When a neutral silicon-on-germanium antisite (site 2 of 2) in trigonal Sn$_5$Ge$_2$Si$_5$ (space group P3m1) (36-atom supercell, elemental reference states) is calculated with GGA-PBEsol, the defect formation enthalpy ΔH$_f$ is 0.1 eV.
We ran r²SCAN on a neutral Mg vacancy in MgScAu2 (space group P63/mmc) (32-atom cell, from the pure elements) and found that its defect formation enthalpy ΔH$_f$ is 1.8 eV.
When a neutral copper-on-aluminum antisite in cubic TiIrCuAl (space group F$\bar{4}$3m) (32-atom supercell, elemental reference states) is calculated with HSE (remark: doubtful: it includes the strain energy of another functional's geometry), the defect formation enthalpy ΔH$_f$ is 1.8 eV.
When a neutral silicon vacancy (site 3 of 11) in monoclinic Ge$_5$Si$_{11}$ (space group Cm) (32-atom host supercell, Ge-rich regime) is calculated with SCAN (remark: doubtful: it includes the strain energy of another functional's geometry), the defect formation enthalpy ΔH$_f$ is 2.9 eV.
We ran AM05 on a neutral magnesium vacancy (site 5 of 5) in tetragonal Mg$_{14}$InBi (space group P4/mmm) (32-atom supercell, elemental reference states) (remark: doubtful: it includes the strain energy of another functional's geometry) and found that its defect formation enthalpy ΔH$_f$ is 0.7 eV.
When a neutral H interstitial in ScCoSn4 (space group Fmmm) (24-atom cell, from the pure elements) is calculated with TPSS (remark: doubtful: it includes the strain energy of another functional's geometry), the defect formation enthalpy ΔH$_f$ is 0.2 eV.
When a neutral O vacancy in MgLa2FeO6 (space group R-3) (40-atom cell, from the pure elements) is calculated with HSE (remark: doubtful: it includes the strain energy of another functional's geometry), the defect formation enthalpy ΔH$_f$ is 0.4 eV.
We ran r²SCAN+D3(BJ)-ATM on a neutral O interstitial in PtSTe (space group C2/m) (36-atom cell, from the pure elements) (remark: doubtful: it includes the strain energy of another functional's geometry) and found that its defect formation enthalpy ΔH$_f$ is -0.8 eV.
When a neutral Y vacancy (site 1 of 3) in Y2Se3 (space group C2/m) (30-atom cell, Se-rich) is calculated with PET-OMat-S+D3(BJ) (machine-learned potential), the defect formation enthalpy ΔH$_f$ is 3.3 eV.
When a neutral phosphorus vacancy (next to 2 Ga and 2 In) in monoclinic In$_2$Ga$_3$P$_4$As (space group Cm) (30-atom supercell, elemental reference states) is calculated with PET-OMAD-S (machine-learned potential), the defect formation enthalpy ΔH$_f$ is 2.5 eV.
We ran PET-OMAD-S (machine-learned potential) on a neutral scandium-on-palladium antisite (site 3 of 5) in tetragonal ScPd$_{14}$Ag (space group P4/mmm) (32-atom supercell, elemental reference states) and found that its defect formation enthalpy ΔH$_f$ is -3.3 eV.
When a neutral silicon vacancy (site 3 of 4) in triclinic Sn$_3$Si$_4$C$_3$ (space group P1) (30-atom supercell, elemental reference states) is calculated with GGA-PBEsol (remark: doubtful: a label or description may not fit the structure that was computed), the defect formation enthalpy ΔH$_f$ is 0.0 eV.
We ran r²SCAN on a neutral As vacancy (site 6 of 6) in In2Ga5As6Sb (space group Imm2) (28-atom cell, from the pure elements) and found that its defect formation enthalpy ΔH$_f$ is 3.0 eV.
We ran r²SCAN on a neutral Br vacancy in a sheet of H3OBr (35-atom cell, from the pure elements) and found that its defect formation enthalpy ΔH$_f$ is 4.0 eV.
We ran r²SCAN on a neutral aluminum vacancy (next to 6 Al, 3 Co and 3 Ni) in trigonal Co$_2$NiAl$_3$ (space group P3m1) (54-atom supercell, elemental reference states) and found that its defect formation enthalpy ΔH$_f$ is 1.7 eV.
We ran mBEEF on a neutral silver vacancy in monoclinic AgVF$_6$ (space group C2/m) (32-atom supercell, elemental reference states) (remark: doubtful: it includes the strain energy of another functional's geometry) and found that its defect formation enthalpy ΔH$_f$ is 2.4 eV.
We ran SevenNet-0 (machine-learned potential) on a neutral iron vacancy (next to 4 Al, 2 Fe and 2 Ga) in tetragonal Fe$_5$GaAl$_2$ (space group I4/mmm) (32-atom supercell, elemental reference states) and found that its defect formation enthalpy ΔH$_f$ is 0.5 eV.
When neutral hydrogen in an interstitial position in tetragonal Mg$_2$TaPd$_9$ (space group P4/mmm) (24-atom supercell, elemental reference states) is calculated with PET-OMAD-S (machine-learned potential), the defect formation enthalpy ΔH$_f$ is -0.7 eV.
When a neutral tellurium-on-tungsten antisite (next to 6 Se) in trigonal TaWSe$_3$Te (space group P3m1) (36-atom supercell, elemental reference states) is calculated with rVV10 (remark: doubtful: the cells may differ in a second way, such as a distortion that only some of them made, so their differences needn't come from the stated change), the defect formation enthalpy ΔH$_f$ is 3.3 eV.
We ran HSE on a neutral Rh-on-Te antisite in a sheet of GeRhTe3 (30-atom cell, from the pure elements) (remark: doubtful: it includes the strain energy of another functional's geometry) and found that its defect formation enthalpy ΔH$_f$ is 2.9 eV.
When a neutral cobalt-on-chromium antisite in cubic InCr$_4$CoSe$_8$ (space group F$\bar{4}$3m) (28-atom supercell, elemental reference states) is calculated with SevenNet-0 (machine-learned potential), the defect formation enthalpy ΔH$_f$ is 1.1 eV.
We ran HSE on a neutral As vacancy (site 1 of 3) in Ga9NAs8 (space group P31m) (36-atom cell, from the pure elements) (remark: doubtful: it includes the strain energy of another functional's geometry) and found that its defect formation enthalpy ΔH$_f$ is 3.4 eV.
We ran r²SCAN on a neutral oxygen vacancy (site 3 of 5) in triclinic ScAgH$_4$Cr$_2$O$_{10}$ (space group P$\bar{1}$) (36-atom supercell, elemental reference states) (remark: doubtful) and found that its defect formation enthalpy ΔH$_f$ is 2.3 eV.
When a neutral C vacancy in Ti3CAsN (space group P-3m1) (48-atom cell, from the pure elements) is calculated with MACE-MPA-0 (machine-learned potential), the defect formation enthalpy ΔH$_f$ is 2.1 eV.